DFT results

When Hf substituting for Sb in In3SbS6 [P21/m] (1 in 4) is calculated with optB88-vdW (remark: doubtful: it includes the strain energy of another functional's geometry), the substitution energy is -3.13 eV.